First-principles data

According to DFT-r2SCAN, the Al-Cl pair (Al on Ru's site and Cl off-centre on a vacant Ru site) in Ru (space group P63/mmc) (96-site supercell, 3.68 Å apart, on lattice sites 4.27 Å apart, sharing 3 host neighbours, Cl beside 3 Ru) has a change in relaxation volume upon pair formation of 0.2 Å^3, a maximum host-atom displacement of 0.08 Å, an Al Bader charge of 1.99 e, a nearest Al–Ru separation of 2.67 Å, an Al off-site displacement of 0.01 Å and a Cl Bader charge of -0.46 e.